Within LAK with a full core hole on r2SCAN geometries, an O atom (neighbours Zn at 1.85 Å (which has 3 O), Ga at 1.90 Å (5 O), Ga at 1.95 Å (4 O); 3.53 Å from the defect) at an O vacancy (charge 0; the missing O was bonded to 1 In, 1 Ga and 1 Zn; nearest metals Ga at 1.5 Å, In at 1.9 Å, Zn at 3.0 Å, Zn at 3.4 Å and Zn at 3.7 Å) in low-density a-InGaZnO4 (ρ = 5.24 g/cm³) (smeared by 1 eV, energy axis anchored to the peak position measured for ZnO) (remark: not checked against measurements; a learned potential made the glass) is found to have an O K-edge XANES peak height (absolute cross section, peak 1 of 4) of 1.03 Mb, a σ_peak (O K-edge, 2nd of 4 peaks) of 0.94 Mb, an O K-edge absorption cross section at the 3rd of 4 peaks of 0.71 Mb and a cross section at the 4th of 4 maxima in the O K-edge XANES of 0.43 Mb.
Within r2SCAN, the perfect 60° dislocation in cadmium telluride (CdTe) (No. 216) (1/2⟨110⟩(111) slip system, line along ⟨110⟩, most stable core structure found, dipole array with a core–core distance of 22 Å) (remark: not checked against measurements) is found to have a shortest Cd-Te bond length at the Cd core of 2.73 angstrom, a longest Cd–Te bond length in the Cd dislocation core of 3.00 angstrom, a shortest Cd-Cd bond length at the Cd core of 2.80 angstrom and a length of the most extended cadmium–cadmium bond at the cadmium core of 2.89 angstrom.
gaseous Os(OH)2 (name: dihydroxoosmium) was studied in PBE0-D3(BJ)//ωB97X-D3(BJ) (remark: not checked against measurements; a ground state's spin is unsure), where its adiabatic ionization energy equals 8.11 eV.
Within r2SCAN+rVV10, the reaction N-H* + Mo(MeCp)(CO)2(NO) → N-Mo(CO)2(NO)* + MeCpH (Mo(MeCp)(CO)2(NO) = dicarbonyl(methylcyclopentadienyl)(nitrosyl)molybdenum) at a full inhibitor layer of acetylacetone (enol) (bound by Hacac + NH2* → C5H7O2* + NH3; 3.4 per nm²), less one molecule per cell, on amorphous Si3N4 with 4.3 NH2 and 4.3 NH per nm² (1.16 nm² cell) (remark: not checked against measurements; an unconfirmed saddle; its edge-sharing tetrahedra may be unusually reactive; one patch of a glass that a learned potential made; the slab has a lower form) is found to have a saddle-point energy relative to the isolated reactants of 1.67 eV, an ETS − EIS, with the adsorbed state as initial state (IS) of 2.49 eV and a transition-state energy difference between the inhibited and uninhibited surfaces (inhibited − uninhibited, each at its best site) of 1.05 eV.
Within optB88-vdW on rev-vdW-DF2 geometries, an ordered monolayer of the thiol C6H6S (R-SH → RS* + ½ H2, R = phenyl) on unmodified copper (111) (3.64 molecules per square nanometre, with 1 in the computational cell) (remark: this kind of calculation missed its lab check; without the metal adatoms that real thiolates bind; such changes were mostly too negative; noisy by about 0.05 eV) is found to have a ΔWF upon coating of -0.92 eV.
Within ωB97M-V//r2SCAN+rVV10, the ligand transfer F* + SiHCl(CH3)2 → Cl* + SiHF(CH3)2, which hands Cl to a top Hf atom (originally bonded to 6 F) on (100) facet of HfF4 (surface area of 1.52 nm² per cell) (remark: not checked against measurements) is found to have a ΔE_ads before reaction (negative if bound) of -1.06 eV, an energy of reaction between the separated reactants and the separated products of -0.16 eV, an energy of reaction from the isolated reactants to the adsorbed products, without desorption of -1.09 eV and a desorption energy of the gaseous reaction product of 0.94 eV.
Within r2SCAN on r2SCAN+rVV10 geometries, the reaction B-N + NH3 → B-NH2 + H-N of one molecule with one B-N bond in amorphous sp²-bonded BN (at one 1.47 Å bond picked as typical, with the attacked B bonded to 3 N, and the leaving N to 3 B at angles of 110° and 122° to the bond) (remark: barely checked against measurements; the glass is a bond-switching model; probably about 0.2 eV too low, to judge by coupled cluster on molecules; the attacked bond doesn't fully break) is found to have a relative TS energy ΔETS (w.r.t. the gas-phase reactant and guest-free glass) of 1.69 eV.
Within r2SCAN, Mg_Ir in fcc iridium (remark: the same calculation in PBEsol missed its lab check) is found to have a relaxation volume of 0.6 Å^3, a dE_f/dε for biaxial strain in the (111) plane, tension positive of -23 meV/% and a strain derivative of the defect formation energy under uniaxial tension along [100] of -7 meV/%.